- K2Sb2Al2O7 (P-3m1), +2.4% shear strain between [1-100] and [0001]: PBEsol strain energy 0.269 meV per atom, shear stress τ 0.212 GPa
- ScTaPd6 (P4/mmm), +3% uniaxial strain along [110], other dimensions held: PET-OMat-S (machine-learned potential) strain energy 11.70 meV per atom, tension-positive uniaxial stress 7.496 GPa
- alumina (Al2O3) (R-3, rhombohedral), under biaxial strain of +1.6% in the (0001) plane: PET-OMat-S+D3(BJ) (machine-learned potential) strain energy 7.545 meV per atom, mean biaxial stress (tension positive) 8.181 GPa
- cuprite cuprous oxide, [111] axis strained uniaxially by -3%: PET-MAD-S 1.6 (machine-learned potential) strain energy 0.689 meV per atom, tension-positive uniaxial stress -0.646 GPa
- trigonal tellurium, under biaxial strain of +2% in the (0001) plane: r2SCAN strain energy 1.080 meV per atom, mean biaxial stress (tension positive) 0.290 GPa
- CuSn3O4 (P4mm), +4.5% biaxial strain in the (100) plane: rev-vdW-DF2 (remark: doubtful) strain energy 9.813 meV per atom
- LaYAl2O6 (R32, rhombohedral), [0001] axis strained uniaxially by -3%: PBE strain energy 10.81 meV per atom, tension-positive uniaxial stress -10.59 GPa
- titanium dioxide (TiO2) (Fd-3m, cubic), under biaxial strain of +0.75% in the (001) plane: PBE strain energy 0.520 meV per atom, mean biaxial stress (tension positive) 0.451 GPa
- MnAl6 (Cmcm), +2.25% biaxial strain in the (001) plane, other dimensions held: PET-OMAD-S (machine-learned potential) strain energy 11.17 meV per atom, mean biaxial stress (tension positive) 5.029 GPa
- Ti5CN4 (C2/m, monoclinic), under biaxial strain of -3% in the (001) plane: MACE-MPA-0 (machine-learned potential) strain energy 35.17 meV per atom, mean biaxial stress (tension positive) -20.72 GPa
- ordered CoGe0.25Si0.75 (R3, rhombohedral), under biaxial strain of -0.75% in the (0001) plane: r2SCAN strain energy 1.665 meV per atom, mean biaxial stress (tension positive) -3.239 GPa
- Sr2TiNbO6 (P4/mmm, tetragonal), under biaxial strain of -1.6% in the (110) plane: PET-OMat-S (machine-learned potential) strain energy 7.618 meV per atom, mean biaxial stress (tension positive) -6.120 GPa
- ZrSnS4, 2D sheet, +2.4% in-plane uniaxial strain perpendicular to the shortest lattice vector, other dimensions fixed: PET-MAD-S 1.6 (machine-learned potential) strain energy 4.601 meV per atom, uniaxial stress (tension positive) 1.503 N/m
- GaAlAsSb (P3m1), +2% biaxial strain in the (0001) plane, other dimensions held: PBE+D4 strain energy 9.147 meV per atom, mean biaxial stress (tension positive) 2.811 GPa
- Zr2S2SeTe, sheet, +1.5% biaxial strain in its plane: PBE strain energy 3.722 meV per atom, mean normal membrane stress (tension positive) 1.023 N/m
- nickel disilicide (NiSi2) (Fm-3m, cubic), (110) plane strained biaxially by +3%, remaining dimensions unchanged: MACE-MPA-0 (machine-learned potential) strain energy 23.48 meV per atom, mean biaxial stress (tension positive) 8.544 GPa
- sulfur (S) (P3221, trigonal), [1-100] axis strained uniaxially by +3%: PBE+D3(BJ) strain energy 0.218 meV per atom, tension-positive uniaxial stress 0.257 GPa
- WCr3O8 (Cmmm, orthorhombic), under biaxial strain of +1.6% in the (001) plane: PBEsol (remark: doubtful) strain energy 5.962 meV per atom
- Cs2HgO2 (I4/mmm), -1% biaxial strain in the (001) plane: PBEsol strain energy 0.560 meV per atom, mean biaxial stress (tension positive) -0.322 GPa
- ordered Mg0.6Zn0.4O (R-3m, rhombohedral), +3% uniaxial deformation along [0001], cell otherwise fixed: rigid-ion Morse (force field) strain energy 8.213 meV per atom, tension-positive uniaxial stress 9.315 GPa
- Mg5Zn2O7 (R-3m, rhombohedral), [11-20] axis strained uniaxially by -1.5%: rigid-ion Morse (force field) strain energy 1.808 meV per atom, tension-positive uniaxial stress -4.158 GPa
- Cd2ZnS3 (I-4m2, tetragonal), [100] axis strained uniaxially by +2%: MACE-MPA-0 (machine-learned potential) strain energy 1.651 meV per atom, tension-positive uniaxial stress 1.083 GPa
- ordered Sn2.25Si0.75O4 (C222, orthorhombic), under biaxial strain of +1.5% in the (001) plane: r2SCAN strain energy 3.968 meV per atom, mean biaxial stress (tension positive) 2.693 GPa
- wurtzite magnesium telluride (P63mc, hexagonal), under biaxial strain of +2% in the (0001) plane: r2SCAN strain energy 5.106 meV per atom, mean biaxial stress (tension positive) 1.279 GPa